Task: estimate the DFT-r2SCAN result for Hf3TiO8 (space group P-1) (at 600 K).
Answer: cubic anharmonic force as a percentage of the harmonic force at classical thermal displacements 17, 100 × τ_4ph⁻¹/τ_total⁻¹ for heat-carrying modes 14 and Wigner coherence term as a percentage of total κL 34